DFT results

When a 3-atom Co cluster on Si(111), with one H on each top Si atom (lowest form found, including any reaction with the surface) is calculated with rev-vdW-DF2 (remark: the same calculation in r2SCAN+rVV10 missed its lab check; it reacts with the surface, and a lower structure may well be missing), the formation energy per metal atom (reference: bulk metal) is 1.09 eV and the energy released per atom on forming the adsorbed cluster from free gas-phase atoms (positive if exothermic) is 4.08 eV. We ran DFT-PBEsol on W_2/SiO$_{2}$(101) (α-cristobalite, 4.9 Si-CH$_{3}$ nm⁻²) (lowest-energy structure found, unreacted with the surface) (remark: the same calculation in r2SCAN+rVV10 missed its lab check) and found that its formation energy per metal atom (reference: bulk metal) is 6.12 eV and its energy released per atom on forming the adsorbed cluster from free gas-phase atoms (positive if exothermic) is 3.02 eV. When rhodium cluster (n = 4) on a bare monoclinic-phase HfO$_{2}$($\bar{1}$11) substrate (lowest-energy structure found, unreacted with the surface) is calculated with r²SCAN+rVV10 (remark: this method missed its lab check), the formation energy per metal atom (reference: bulk metal) is 2.06 eV, the energy released per atom on forming the adsorbed cluster from free gas-phase atoms (positive if exothermic) is 3.73 eV and the splitting energy into 2-atom + 2-atom adsorbed clusters is 1.53 eV. We ran RPBE on a 5-atom Al cluster on bare Ti-terminated TiN(111) (lowest-energy structure found, unreacted with the surface) (remark: the same calculation in r2SCAN+rVV10 missed its lab check; a larger cell may hold a lower, longer shape; the slab's magnetism may be an artefact) and found that its formation energy per metal atom (reference: bulk metal) is -0.58 eV, its energy released per atom on forming the adsorbed cluster from free gas-phase atoms (positive if exothermic) is 3.74 eV and its splitting energy into 3-atom + 2-atom adsorbed clusters is 1.04 eV. When a 3-atom Rh cluster on a free monolayer of MoS2, with one top S in 16 missing (lowest form found, unreacted with the surface) is calculated with rev-vdW-DF2 (remark: the same calculation in r2SCAN+rVV10 missed its lab check), the formation energy per metal atom (reference: bulk metal) is 1.49 eV and the energy released per atom on forming the adsorbed cluster from free gas-phase atoms (positive if exothermic) is 4.63 eV. When Pd3/Cu(100) (lowest-energy structure found, unreacted with the surface) is calculated with RPBE (remark: the same calculation in r2SCAN+rVV10 missed its lab check; this method wrongly makes the bulk metal magnetic), the formation energy per metal atom (reference: bulk metal) is 0.10 eV. We ran r²SCAN+rVV10 on Ru_2 supported on β-Si$_{3}$N$_{4}$ (10$\bar{1}$0) with 4.5 NH$_{2}$ per nm² and 4.5 NH per nm² (lowest-energy structure found, unreacted with the surface) (remark: this method missed its lab check; may include a change of the surface itself) and found that its formation energy per metal atom (reference: bulk metal) is 4.09 eV and its energy released per atom on forming the adsorbed cluster from free gas-phase atoms (positive if exothermic) is 2.58 eV. When W_6 cluster on the clean α-MoO$_{3}$(010) surface (lowest-energy structure found, unreacted with the surface) is calculated with rev-vdW-DF2 (remark: the same calculation in r2SCAN+rVV10 missed its lab check; an atom lies within the surface; rests on an intact structure that is metastable against reacting with the surface), the formation energy per metal atom (reference: bulk metal) is 1.67 eV, the energy released per atom on forming the adsorbed cluster from free gas-phase atoms (positive if exothermic) is 7.07 eV and the splitting energy into 3-atom + 3-atom adsorbed clusters is -1.92 eV. We ran DFT-PBEsol on Rh_3/Ge(100)-p(2×2), clean, asymmetric dimers (lowest-energy configuration found, surface reaction allowed) (remark: the same calculation in r2SCAN+rVV10 missed its lab check; may include a change of the surface itself; an atom lies within the surface; it reacts with the surface, and a lower structure may well be missing) and found that its formation energy per metal atom (reference: bulk metal) is 0.15 eV and its energy released per atom on forming the adsorbed cluster from free gas-phase atoms (positive if exothermic) is 6.53 eV.